DFT results

r2SCAN+rVV10 gives the reaction Ru(dmbd)(CO)3 → Ru(dmbd)(CO)2* + CO (Ru(dmbd)(CO)3 = tricarbonyl(2,3-dimethylbutadiene)ruthenium) at a full inhibitor layer of butylphosphonic acid (bound by BuPO3H2 + OH* → PC4H10O3* + H2O; 3.4 per nm²), less one molecule per cell, on a-SiO<sub>2</sub> with a surface OH coverage of 4.1 per nm² (1.45 nm² cell) (remark: not checked against measurements; a spectator ligand has slipped on or left its metal; one patch of a glass that a learned potential made; the slab has a lower form) an energy of the separated products relative to the separated reactants of 1.88 eV.

RPBE//rev-vdW-DF2 predicts that the surface reaction TaNF<sub>3</sub>(ads) → TaF<sub>3</sub>(ads) + N(ads) on ε-TaN(10-11) with N termination (remark: this method puts whole depositions too far uphill) has a Δ<sub>r</sub>E for separately adsorbed species of 0.80 eV.

rev-vdW-DF2 predicts that the reaction N(CH3)2* → CH3NCH2* + H* on Si-terminated Mo3Si(110) (remark: not checked against measurements) has a Δ<sub>r</sub>E for separately adsorbed species of 0.37 eV.

r2SCAN+rVV10//rev-vdW-DF2 gives BH<sub>3</sub>(a) → BH<sub>2</sub>(a) + H(a) on the Ru(0001) surface with a preadsorbed fluorine density of 11.8 atoms/nm² (1.02 nm² cell) (remark: not checked against measurements) a Δ<sub>r</sub>E for separately adsorbed species of 0.58 eV.

rev-vdW-DF2 predicts that the reaction Ni(dmap)2* → Ni(dmap)* + dmap* on Ni/Si-terminated NiSi(111) (dmap: 1-dimethylamino-2-propoxide) (remark: this method puts whole depositions too far uphill) has a Δ<sub>r</sub>E for separately adsorbed species of -3.31 eV.

r2SCAN+rVV10 predicts that the reaction HfCl4 → HfCl3* + Cl* at a full inhibitor layer of butanethiol (bound by BuSH + OH* → C4H9S* + H2O; 3.3 per nm²) on a-HfO<sub>2</sub> with a surface OH coverage of 6.7 per nm² (1.19 nm² cell) (remark: not checked against measurements; one patch of a glass that a learned potential made) has a reaction energy with the products still adsorbed, referenced to the separated reactants of -0.90 eV.

rev-vdW-DF2//r2SCAN+rVV10 gives the etch step *OH + *OH → *O + H2O(g) (H2O forming from OH and a neighbouring OH; once the site has reacted with 2 HF) on bare anatase TiO<sub>2</sub>(101) surface (1.16 nm² cell) (remark: not checked against measurements; the initial surface may have a lower form) a ΔE<sub>rxn</sub> (to separated products) of 0.97 eV and a ΔE<sub>r</sub> for forming the adsorbed products, before they desorb of 0.30 eV.

RPBE//r2SCAN+rVV10 predicts that the reaction Ru(tmm)(CO)3 → C7H5O3Ru* + H* (by C-H scission; Ru(tmm)(CO)3 = tricarbonyl(trimethylenemethane)ruthenium) on bare Co(0001) surface (0.84 nm² cell) (remark: not checked against measurements) has a reaction energy with the products still adsorbed, referenced to the separated reactants of 0.08 eV.